Calculated properties

formula; system; theory; remark; shortest Mo–Mo bond length [Å]; length of the longest molybdenum–molybdenum bond [Å]; Mo–O bond length to the adsorbate [Å]; Mo–C bond length to the adsorbate [Å]
clean Mo(110); "surface Mo atom (bonded to 10 Mo, and to O and C of the adsorbate; 0.1 Å above the adsorbate-free surface's top heavy atom; one of 3 alike) beside intact adsorbed W(CO)6, adsorbate coverage of 0.89 per nm²"; r²SCAN+rVV10; partly dissociated, with a bond stretched by over 18%; 2.65; 3.30; 2.12; 2.30